Simulation summary

AlTi3C2 (space group P6_3/mmc, No. 194), holes in the valence band
functional: r2SCAN with spin–orbit coupling
remark: The undoped crystal's own electrons and holes change the coefficient by 10 μV/K or more up to 10²¹ per cm³ at 300 K, up to 10²¹ at 600 K and up to 10²¹ at 900 K, and the second set's often at heavier doping and lower temperature too. Those values hang on the overlap, and on giving electrons and holes the same relaxation time. r2SCAN can close a real gap. HSE06 gives these bands no gap
Seebeck coefficient at 900 K (doping 1e+18 per cm³): 22 μV/K
Seebeck coefficient at 900 K (doping 1e+19 per cm³): 22 μV/K
Seebeck coefficient at 900 K (doping 1e+20 per cm³): 22 μV/K
Seebeck coefficient at 900 K (doping 1e+21 per cm³): 24 μV/K

Al7GaO12 (space group R-3, No. 148), mobile electrons
functional: HSE06 with spin–orbit coupling
Seebeck coefficient at 900 K (doping 1e+18 per cm³): -520 μV/K
Seebeck coefficient at 900 K (doping 1e+19 per cm³): -324 μV/K
Seebeck coefficient at 900 K (doping 1e+20 per cm³): -145 μV/K

Ag2BiO3 (space group Pnn2), electrons
functional: r2SCAN with spin–orbit coupling
remark: The undoped crystal's own electrons and holes change the coefficient by 10 μV/K or more up to 10¹⁹ per cm³ at 900 K, and the second set's often at heavier doping and lower temperature too. Those values, of which some even have their sign reversed, hang on the gap, and on giving electrons and holes the same relaxation time. r2SCAN usually makes a gap too narrow. HSE06 gives these bands a gap of 1.50 eV
Seebeck coefficient at 900 K (doping 1e+18 per cm³): 78 μV/K
Seebeck coefficient at 900 K (doping 1e+19 per cm³): -478 μV/K
Seebeck coefficient at 900 K (doping 1e+20 per cm³): -360 μV/K
Seebeck coefficient at 900 K (doping 1e+21 per cm³): -163 μV/K

NaCaAlF6 (space group P321), holes
functional: HSE06 with spin–orbit coupling
remark: The holes are so heavy that they may hop rather than move in bands, which the calculation assumes
Seebeck coefficient at 900 K (doping 1e+18 per cm³): 946 μV/K
Seebeck coefficient at 900 K (doping 1e+19 per cm³): 747 μV/K
Seebeck coefficient at 900 K (doping 1e+20 per cm³): 549 μV/K
Seebeck coefficient at 900 K (doping 1e+21 per cm³): 352 μV/K

AuBiOS (space group C2/m, No. 12), mobile electrons
functional: HSE06 with spin–orbit coupling
Seebeck coefficient at 900 K (doping 1e+18 per cm³): 41 μV/K
Seebeck coefficient at 900 K (doping 1e+19 per cm³): 6 μV/K
Seebeck coefficient at 900 K (doping 1e+20 per cm³): -87 μV/K

In6S7 (space group P21/m), holes
functional: HSE06 with spin–orbit coupling
Seebeck coefficient at 900 K (doping 1e+18 per cm³): 399 μV/K
Seebeck coefficient at 900 K (doping 1e+19 per cm³): 348 μV/K
Seebeck coefficient at 900 K (doping 1e+20 per cm³): 165 μV/K
Seebeck coefficient at 900 K (doping 1e+21 per cm³): 53 μV/K

LaCO3F (space group P-62m, No. 189), holes in the valence band
functional: r2SCAN with spin–orbit coupling
Seebeck coefficient at 900 K (doping 1e+18 per cm³): 850 μV/K
Seebeck coefficient at 900 K (doping 1e+19 per cm³): 652 μV/K
Seebeck coefficient at 900 K (doping 1e+20 per cm³): 453 μV/K
Seebeck coefficient at 900 K (doping 1e+21 per cm³): 252 μV/K

RbBrF6 (space group R-3m, No. 166), mobile electrons
functional: HSE06 with spin–orbit coupling
remark: The electrons are so heavy that they may hop rather than move in bands, which the calculation assumes
Seebeck coefficient at 900 K (doping 1e+18 per cm³): -829 μV/K
Seebeck coefficient at 900 K (doping 1e+19 per cm³): -630 μV/K
Seebeck coefficient at 900 K (doping 1e+20 per cm³): -432 μV/K
Seebeck coefficient at 900 K (doping 1e+21 per cm³): -230 μV/K

BaTe3 (space group P-42_1m, No. 113), holes in the valence band
functional: r2SCAN with spin–orbit coupling
remark: The undoped crystal's own electrons and holes change the coefficient by 10 μV/K or more up to 10¹⁹ per cm³ at 900 K, and the second set's often at heavier doping and lower temperature too. Those values hang on the gap, and on giving electrons and holes the same relaxation time. r2SCAN usually makes a gap too narrow. HSE06 gives these bands a gap of 1.38 eV
Seebeck coefficient at 900 K (doping 1e+18 per cm³): 224 μV/K
Seebeck coefficient at 900 K (doping 1e+19 per cm³): 581 μV/K
Seebeck coefficient at 900 K (doping 1e+20 per cm³): 398 μV/K
Seebeck coefficient at 900 K (doping 1e+21 per cm³): 201 μV/K

Ca3B2S6 (space group C2/c), electrons
functional: r2SCAN with spin–orbit coupling
Seebeck coefficient at 900 K (doping 1e+18 per cm³): -756 μV/K
Seebeck coefficient at 900 K (doping 1e+19 per cm³): -558 μV/K
Seebeck coefficient at 900 K (doping 1e+20 per cm³): -360 μV/K
Seebeck coefficient at 900 K (doping 1e+21 per cm³): -165 μV/K

wurtzite InSb, mobile electrons
functional: HSE06 with spin–orbit coupling
Seebeck coefficient at 900 K (doping 1e+18 per cm³): -130 μV/K
Seebeck coefficient at 900 K (doping 1e+19 per cm³): -124 μV/K

ScAgF4 (space group P2_1/c, No. 14), holes in the valence band
functional: r2SCAN with spin–orbit coupling
Seebeck coefficient at 900 K (doping 1e+18 per cm³): 806 μV/K
Seebeck coefficient at 900 K (doping 1e+19 per cm³): 608 μV/K
Seebeck coefficient at 900 K (doping 1e+20 per cm³): 410 μV/K
Seebeck coefficient at 900 K (doping 1e+21 per cm³): 214 μV/K

Ba3SbBO3 (space group P6_3/mmc, No. 194), mobile electrons
functional: r2SCAN with spin–orbit coupling
Seebeck coefficient at 900 K (doping 1e+18 per cm³): -763 μV/K
Seebeck coefficient at 900 K (doping 1e+19 per cm³): -565 μV/K
Seebeck coefficient at 900 K (doping 1e+20 per cm³): -368 μV/K
Seebeck coefficient at 900 K (doping 1e+21 per cm³): -180 μV/K

Bi4Ti3O12 (space group Cc), holes
functional: r2SCAN with spin–orbit coupling
remark: The holes are so heavy that they may hop rather than move in bands, which the calculation assumes
Seebeck coefficient at 900 K (doping 1e+18 per cm³): 798 μV/K
Seebeck coefficient at 900 K (doping 1e+19 per cm³): 599 μV/K
Seebeck coefficient at 900 K (doping 1e+20 per cm³): 401 μV/K
Seebeck coefficient at 900 K (doping 1e+21 per cm³): 202 μV/K

Sr3In5 (space group Cmcm), holes
functional: r2SCAN with spin–orbit coupling
remark: The undoped crystal's own electrons and holes change the coefficient by 10 μV/K or more up to 10²¹ per cm³ at 300 K, up to 10²¹ at 600 K and up to 10²¹ at 900 K, and the second set's often at heavier doping and lower temperature too. Those values hang on the overlap, and on giving electrons and holes the same relaxation time. r2SCAN can close a real gap. HSE06 gives these bands no gap
Seebeck coefficient at 900 K (doping 1e+18 per cm³): 21 μV/K
Seebeck coefficient at 900 K (doping 1e+19 per cm³): 20 μV/K
Seebeck coefficient at 900 K (doping 1e+20 per cm³): 20 μV/K
Seebeck coefficient at 900 K (doping 1e+21 per cm³): 16 μV/K

cubic antiperovskite Ca3AsN, mobile electrons
functional: HSE06 with spin–orbit coupling
Seebeck coefficient at 900 K (doping 1e+18 per cm³): -582 μV/K
Seebeck coefficient at 900 K (doping 1e+19 per cm³): -385 μV/K
Seebeck coefficient at 900 K (doping 1e+20 per cm³): -199 μV/K
Seebeck coefficient at 900 K (doping 1e+21 per cm³): -64 μV/K